Calculated properties

[PW91] AlBN2 in Cm, +1% biaxial strain in the (001) plane, other dimensions held (remark: doubtful): hole mass (harmonic mean over directions) = 0.983 m_e
[PET-MAD-S 1.6 (machine-learned potential)] Au5Cu3Sn8 in No. 10, ε_[001] = +2%, uniaxial: energy relative to the unstrained cell = 2.887 meV/atom, uniaxial stress, positive in tension = 2.091 GPa
[DFT (PBEsol)] α-AlAsO4: density = 3.304 g/cm³, mean distance to the nearest neighbour = 1.706 Å, lattice constant a = 5.050 Å, lattice constant c = 11.33 Å [measured: density 3.359 g/cm³ (trigonal), a = 5.04 Å (quartz type (C8))]
[CHGNet 0.3.0 (machine-learned potential)] ZrSnSi2O8 in Immm, -4.5% biaxial strain in the (001) plane: energy relative to the unstrained cell = 94.54 meV/atom, mean in-plane stress, positive in tension = -35.34 GPa
[DFT (r2SCAN)] InAgSi2O6 in No. 121, at 12 gigapascals: computed smallest direct gap = 1.983 eV
[GFN1-xTB (tight binding)] hexagonal-diamond Ge: elastic constant C44 = 27.66 GPa, Poisson's ratio (Hill average) = 0.305, Vickers hardness (empirical estimate) = 4.758 GPa, longitudinal speed of sound in a polycrystal = 4.761 km/s, transverse speed of sound in a polycrystal = 2.522 km/s, elastic Debye temperature = 289.6 K [measured: Ge (Fd-3m): Poisson's ratio 0.26 (296 K), longitudinal speed of sound 5.41 km/s, transverse speed of sound 3.1 km/s (293 K); Ge (diamond, Fd-3m): Knoop hardness 780 kgf/mm² (300 K); Ge (phase not stated): Debye temperature 374 K (low temperature limit)]
[SevenNet-0 (machine-learned potential)] Cd2SeSO8 in No. 38 (remark: without LO-TO splitting): top optical phonon = 1094 cm⁻¹
[DFT (PBE)] chalcopyrite-type NaPN2, biaxial ε_∥ = -1.6%, (001) plane: mean electron mass = 0.81 electron masses